First-principles data

vacuum-separated Hf0.5Zr0.5O2 (110) slab containing 8 cation planes and constructed from the non-centrosymmetric orthorhombic structure (space group Pca2_1), polarization along the c axis, alternating Hf/Zr layers, bare surfaces by r²SCAN+rVV10 (remark: not checked against measurements) → mean interplanar spacing of cation planes 1 and 2 over both film surfaces, indexed from each surface inwards 1.296 Å, mean interplanar spacing of cation planes 2 and 3 over both film surfaces, indexed from each surface inwards 2.226 Å, mean interplanar spacing of cation planes 3 and 4 over both film surfaces, indexed from each surface inwards 1.483 Å, mean interplanar spacing of cation planes 4 and 5 over both film surfaces, indexed from each surface inwards 2.130 Å
freestanding (-111)-oriented monoclinic ZrO2 (P21/c) thin film with a thickness of 5 cation layers, added O coverage of 4 per 44 Å² on each face, bound as peroxide by r²SCAN+rVV10 (remark: not checked against measurements) → mean interplanar spacing of cation planes 1 and 2 over both film surfaces, indexed from each surface inwards 3.179 Å, mean interplanar spacing of cation planes 2 and 3 over both film surfaces, indexed from each surface inwards 3.154 Å
a free-standing (101) film of 5 cation layers cut from tetragonal (P42/nmc) HfO2, indexed on a 3.6 × 3.6 × 5.2 Å cell, with 5 H2O taken up on each face per 45 Å² cell by r²SCAN+rVV10 (remark: not checked against measurements; it may have no barrier to the lower form; only metastable) → mean interplanar spacing of cation planes 1 and 2 over both film surfaces, indexed from each surface inwards 2.960 Å, mean interplanar spacing of cation planes 2 and 3 over both film surfaces, indexed from each surface inwards 2.939 Å
isolated slab of 6 cation layers cut parallel to the (100) plane of β-Ga2O3 (space group C2/m), indexed on a 12.2 × 3.0 × 5.8 Å cell, 2×1 cell, with 1 × (O added as a peroxide) on each face per 35 Å² cell by r²SCAN+rVV10 (remark: not checked against measurements) → mean interplanar spacing of cation planes 1 and 2 over both film surfaces, indexed from each surface inwards 2.974 Å, mean interplanar spacing of cation planes 2 and 3 over both film surfaces, indexed from each surface inwards 2.944 Å, mean interplanar spacing of cation planes 3 and 4 over both film surfaces, indexed from each surface inwards 2.970 Å
substrate-free TiO2 film (tetragonal rutile, P42/mnm) with (001) orientation and 16 layers of cations, no adsorbates by r²SCAN+rVV10 (remark: not checked against measurements) → mean interplanar spacing of cation planes 1 and 2 over both film surfaces, indexed from each surface inwards 0.835 Å, mean interplanar spacing of cation planes 2 and 3 over both film surfaces, indexed from each surface inwards 2.026 Å, mean interplanar spacing of cation planes 3 and 4 over both film surfaces, indexed from each surface inwards 1.101 Å, mean interplanar spacing of cation planes 4 and 5 over both film surfaces, indexed from each surface inwards 1.806 Å, mean interplanar spacing of cation planes 5 and 6 over both film surfaces, indexed from each surface inwards 1.215 Å, mean interplanar spacing of cation planes 6 and 7 over both film surfaces, indexed from each surface inwards 1.719 Å
6-cation-layer α-Al2O3(01-12) slab (corundum, R-3c) in vacuum, indices based on a 4.8 × 4.8 × 13.0 Å unit cell, bare surfaces by r²SCAN+rVV10 (remark: not checked against measurements) → mean interplanar spacing of cation planes 1 and 2 over both film surfaces, indexed from each surface inwards 1.279 Å, mean interplanar spacing of cation planes 2 and 3 over both film surfaces, indexed from each surface inwards 2.118 Å, mean interplanar spacing of cation planes 3 and 4 over both film surfaces, indexed from each surface inwards 1.385 Å